compound	space group	theory	formation energy [eV per atom]
CsTa14Nb4W4As4	P4/mmm	r²SCAN	-0.3
K3Na3Bi7Te14	P3m1	r²SCAN+rVV10	-0.6
CsBa₃Ni₈Ge₂As₆	#123	r²SCAN	-0.6
Ta5Ge3	I4/mcm	r²SCAN	-0.4
barium lead molybdenum oxide (Ba₂PbMoO₆)	#14	r²SCAN+rVV10	-2.5
bismuth aluminum oxide (BiAlO₃)	#87	r²SCAN+rVV10	-2.4
NiRuAl2	Fm-3m	r²SCAN	-0.7
CaAu2O2	I41/amd	r²SCAN+rVV10	-1.2
gadolinium beryllium aluminum oxide (Gd₃Be₂AlO₈)	#14	r²SCAN	-3.4
ytterbium beryllium selenide (YbBe₁₁Se₁₂)	#157	HSE06	-1.0
Li₂CaMgAl₂N₄	#14	r²SCAN	-1.1
intermetallic K₃Pd₈Hg	#194	r²SCAN	-0.1